Computed values

Crystal, Symmetry, System, Theory, Remark, Principal ²⁷Al hyperfine value (smallest in size) [MHz], Principal ²⁷Al hyperfine value (middle in size) [MHz], Principal ²⁷Al hyperfine value (largest in size) [MHz]
sapphire (Al2O3), -, "niobium atom occupying an aluminum lattice site, charge 0, spin 1, about C3 symmetry, nucleus: Al with 6 O at 1.84 to 2.00 Å, 3.49 Å from the atom with the most spin, mean of 3 alike", HSE06, the isotropic part lacks core polarization, 6.95, 7.03, 9.25
wurtzite AlN, P63mc, "defect pair of a nitrogen self-interstitial and a scandium atom occupying an aluminum lattice site, charge +1, spin 1, about Cs symmetry, nucleus: Al with 4 N at 1.83 to 1.86 Å, 1.83 Å from the atom with the most spin", HSE06, the isotropic part lacks core polarization, 8.60, 8.69, 22.9